Calculated properties

compound, symmetry, system, theory, surface energy [J/m²]
NiTi, Pnma, "(100) surface, 10.2 Å film", PET-OMat-S (machine-learned potential), 2.11